Calculated properties

With r2SCAN+SOC, we obtain for a (110)-oriented TaPdZn2 surface (#123) (4.1 Å film) a specific surface energy of 1.71 J/m². Calculations on a (010)-oriented Ti3Ir2NiIn2Al surface (#38) (6.3 Å film) with PBEsol yield a specific surface energy of 2.01 J/m².